orthorhombic ordered Mg0.5Hg0.5Se (Pmn21)
functional: TPSS
ΔE_f: -0.71 eV per atom

orthorhombic AlV5 (Cmmm), at 10 GPa
functional: DFT (PBEsol)
remark: without LO-TO splitting
highest Γ-point phonon frequency: 421 1/cm